Calculated properties

crystal	system	functional	remark	La dopant formation energy with hexagonal La2O3 as source and monoclinic HfO2 as sink [eV per La]
a free-standing (111) film of 6 cation layers cut from polar orthorhombic (Pca21) Hf0.5Zr0.5O2	polar axis c, Hf and Zr in alternate planes, 1×2 cell, with 2 × (OH⁻ added on the positive face and H⁺ added on the negative face), doped with 2 La for Hf and 1 O vacancy per 91 Å² cell, dopants in the outermost cation layer at the polarization's negative face	PBEsol on r²SCAN+rVV10 geometries	not checked against measurements; includes a lasting rearrangement of the host	-1.029